Calculated properties

According to transition-state theory on r2SCAN+rVV10, the reaction Hf(NMe2)4 → HfC8H24N4(H)* (in which the surface's O-H bond parts, with what it took from the surface in brackets; Hf(NMe2)4 = tetrakis(dimethylamido)hafnium) at a full inhibitor layer of 1,2,4-triazole (bound by triazole + OH* → C2H2N3* + H2O; 4.2 per nm²) on amorphous HfO2 with 6.7 OH per nm² (1.19 nm² cell, gas at 10 Pa) (remark: not checked against measurements; one patch of a glass that a learned potential made; the product can fall back, so it assumes a further step that takes 1 s; with estimated vibrations) has a log₁₀ of the net reaction rate per surface site (s⁻¹) at 150 °C, side reactions ignored of 1.8, a log₁₀ of the net reaction rate per surface site (s⁻¹) at 250 °C, side reactions ignored of -2.5 and a log₁₀ of the net reaction rate per surface site (s⁻¹) at 350 °C, side reactions ignored of -5.4. At the transition-state theory on rev-vdW-DF2//r2SCAN+rVV10 level, the reaction Ru(C6H6)(chd) → C12H13Ru* + H* (by C-H scission; Ru(C6H6)(chd) = (benzene)(1,3-cyclohexadiene)ruthenium) at a full inhibitor layer of (dimethylamino)trimethylsilane (bound by SiMe3(NMe2) → SiC5H14N* + ½ H2; 1.9 per nm²), less one molecule per cell, on bare Ru(0001) surface (A = 1.57 nm², P = 10 Pa) (remark: not checked against measurements; a higher saddle may lie on the way; assumes that the H is carried off; with estimated vibrations) shows a log₁₀ of the net reaction rate per surface site (s⁻¹) at 150 °C, side reactions ignored of 4.2, a log₁₀ of the net reaction rate per surface site (s⁻¹) at 250 °C, side reactions ignored of 4.2 and a log₁₀ of the net reaction rate per surface site (s⁻¹) at 350 °C, side reactions ignored of 4.1. According to transition-state theory on ωB97M-V//r2SCAN+rVV10, the reaction [C4H9O3P]H* + MoO2Cl2 → [C4H9O3P]MoO2Cl* + HCl at a full inhibitor layer of butylphosphonic acid (bound by BuPO3H2 + OH* → PC4H10O3* + H2O; 0.7 per nm²) on methylated amorphous SiO2 as a model for SiOCH, with 2.8 Si–CH3 nm⁻² and 1.4 OH nm⁻² (A = 1.45 nm², P = 10 Pa) (remark: not checked against measurements; from a constrained structure, not a true saddle; one patch of a glass that a learned potential made; the constraint may raise the top; the slab may have a lower form; with estimated vibrations) has a log₁₀ of the net reaction rate per surface site (s⁻¹) at 250 °C, side reactions ignored of 1.4, a log₁₀ of the net reaction rate per surface site (s⁻¹) at 400 °C, side reactions ignored of 1.0 and a log₁₀ of the net reaction rate per surface site (s⁻¹) at 550 °C, side reactions ignored of 0.9. According to transition-state theory on optB88-vdW//r2SCAN+rVV10, the reaction HfCp(OMe)3 → C8H13HfO3* + H* (by C-H scission; HfCp(OMe)3 = (cyclopentadienyl)trimethoxohafnium) at a full inhibitor layer of acetylacetone (enol) (bound by Hacac → C5H7O2* + ½ H2; 2.7 per nm²), less one molecule per cell, on bare W(110) surface (A = 1.48 nm², P = 10 Pa) (remark: not checked against measurements; from a constrained structure, not a true saddle; other bonds change too; with estimated vibrations) has a log₁₀ of the net reaction rate per surface site (s⁻¹) at 150 °C, side reactions ignored of -0.7, a log₁₀ of the net reaction rate per surface site (s⁻¹) at 250 °C, side reactions ignored of 1.0 and a log₁₀ of the net reaction rate per surface site (s⁻¹) at 350 °C, side reactions ignored of -0.3.